Calculated properties

At the BEEF-vdW level, the Hf_i (q = 0) defect in ordered Sc7Hf0.5Ti0.5 [Amm2] (32-atom simulation cell, with respect to the elemental phases) shows a ΔE_f of 2.25 eV. According to SevenNet-l3i5 (machine-learned potential), the Va_S (q = 0) defect (next to 2 Mo and 1 W) in a sheet of NbW2Mo2S10 (niobium tungsten molybdenum sulfide) (30-atom simulation cell, with respect to the elemental phases) has a ΔE_f of 2.38 eV. At the WC level, the Se_Au (q = 0) defect in LiLa2AuO2Se2 [P-4m2] (32-atom simulation cell, with respect to the elemental phases) (remark: doubtful: it includes the strain energy of another functional's geometry) shows a ΔE_f of 1.55 eV. According to GGA-PBEsol, the Va_Br (q = 0) defect (site 1 of 2) in KScIn2Br6 (potassium scandium indium bromide) [R3] (30-atom simulation cell, with respect to the elemental phases) has a ΔE_f of 3.22 eV. According to r²SCAN+D3(BJ)-ATM, the Va_Sc (q = 0) defect (site 2 of 4) in ordered Sc0.625In0.375N [P2/m] (32-atom simulation cell, with respect to the elemental phases) has a ΔE_f of 10.03 eV. At the SevenNet-0 (machine-learned potential) level, a neutral O interstitial in Sc2HfZr4Ti [P4/mmm] (32-atom cell, from the pure elements) shows a ΔE_f of -3.82 eV. At the SOGGA11 level, a neutral O interstitial in BaNiSe2O8 [R-3] (36-atom cell, from the pure elements) (remark: doubtful: it includes the strain energy of another functional's geometry) shows a ΔE_f of 3.18 eV. According to r²SCAN+SOC, the Va_Pd (q = 0) defect in Rh-Pd-Cu compound RhPdCu6 [P4/mmm] (32-atom simulation cell, with respect to the elemental phases) (remark: doubtful: it includes the strain energy of another functional's geometry) has a ΔE_f of 1.79 eV. At the r²SCAN level, a neutral C interstitial in Sc3CoAl3Sn2 [P31m] (27-atom cell, from the pure elements) shows a ΔE_f of 0.52 eV. At the r²SCAN+D4 level, a neutral N vacancy (next to 1 Ga and 3 Si) in Zn3Ga2Si3N8 [Cmm2] (32-atom cell, from the pure elements) shows a ΔE_f of 5.59 eV. At the r²SCAN+rVV10 level, the Va_Co (q = 0) defect in CoGeTe [Pbca] (24-atom simulation cell, with respect to the elemental phases) shows a ΔE_f of 1.96 eV. According to r²SCAN, the Va_Ga (q = 0) defect (next to 2 Ni) in Ca-Ni-Ga compound CaNiGa4 [Pmma] (24-atom simulation cell, with respect to the elemental phases) (remark: doubtful: it includes the strain energy of another functional's geometry) has a ΔE_f of 0.48 eV. At the r²SCAN+D4+SOC level, the Se_i (q = 0) defect in Cd4HgZnSe6 (cadmium mercury zinc selenide) [P3m1] (48-atom simulation cell, with respect to the elemental phases) (remark: doubtful: it includes the strain energy of another functional's geometry) shows a ΔE_f of 1.35 eV. At the optB88-vdW level, the Va_Ti (q = 0) defect (site 2 of 3) in Ti5O (titanium oxide) [C2/c] (36-atom host supercell, Ti-rich regime) (remark: doubtful: it includes the strain energy of another functional's geometry) shows a ΔE_f of 2.46 eV. According to GGA-PBEsol, the Va_Rh (q = 0) defect in Rh-Au-Cu-Zn compound RhAuCuZn [F-43m] (32-atom simulation cell, with respect to the elemental phases) has a ΔE_f of 0.84 eV. At the GGA-PBEsol level, the Zn_Ga (q = 0) defect in Mg-Zn-Ga compound Mg10Zn3Ga3 [P-62m] (32-atom simulation cell, with respect to the elemental phases) shows a ΔE_f of 0.31 eV. According to DFT-LDA, a neutral Pb interstitial in Pb4CdS5 [Immm] (30-atom cell, from the pure elements) (remark: doubtful: it includes the strain energy of another functional's geometry) has a ΔE_f of 1.14 eV. According to rMS-RPBEl, a neutral Mo vacancy (next to 6 N) in TiMo3C2N2 [P-6m2] (32-atom cell, from the pure elements) (remark: doubtful: it includes the strain energy of another functional's geometry) has a ΔE_f of 3.46 eV. At the r²SCAN level, the P_Al (q = 0) defect (site 3 of 3) in InAl3P2As2 [P1] (32-atom simulation cell, with respect to the elemental phases) shows a ΔE_f of 3.27 eV. According to PET-OMat-S (machine-learned potential), the Va_Ga (q = 0) defect in Mn-Fe-Ga compound MnFeGa [I4mm] (27-atom simulation cell, with respect to the elemental phases) has a ΔE_f of 1.64 eV. According to optB88-vdW, the Va_Mn (q = 0) defect in AgMnO2 (silver manganese oxide) [C2/m] (36-atom simulation cell, with respect to the elemental phases) (remark: not the ground state; doubtful: it includes the strain energy of another functional's geometry) has a ΔE_f of 2.40 eV. According to MACE-MPA-0 (machine-learned potential), a neutral Ga vacancy in CaGaI3 [C2/m] (30-atom cell, from the pure elements) has a ΔE_f of 0.34 eV. At the vdW-DF3-opt1 level, the Sb_As (q = 0) defect (site 4 of 5) in Ga2Al6As5Sb3 [Cm] (48-atom simulation cell, with respect to the elemental phases) (remark: doubtful: it includes the strain energy of another functional's geometry) shows a ΔE_f of 0.56 eV. According to r²SCAN+D3(BJ), the Va_O (q = 0) defect (2-fold site) in clinopyroxene NaInGe2O6 (40-atom simulation cell, with respect to the elemental phases) has a ΔE_f of 3.87 eV.